Calculated properties

## tetragonal SrTiO3 [I4/mcm], Mn on Ti's site, charge 0, spin 3/2, about C1 symmetry, nucleus: Sr with 12 O at 2.67 to 2.88 Å, 3.34 Å from the atom with the most spin, mean of 6 alike
HSE06 results
remark: some of the distortion may be the host's own; its structure isn't quite that of the measured centre; the isotropic part lacks core polarization
isotropic ⁸⁷Sr hyperfine coupling a: -0.36 MHz
axial ⁸⁷Sr hyperfine coupling b (A∥ = a + 2b): -0.09 MHz

## A-La2O3, Sr_{La}-Va_{O} complex, charge 0, spin 1/2, on the O site with 6 La at a mean 2.73 Å, about Cs symmetry, nucleus: Sr with 6 O at 2.38 to 2.87 Å, part of the defect, 5.65 Å from the atom with the most spin
HSE06 results
remark: the isotropic part lacks core polarization
isotropic ⁸⁷Sr hyperfine coupling a: -20.2 MHz
axial ⁸⁷Sr hyperfine coupling b (A∥ = a + 2b): -2.95 MHz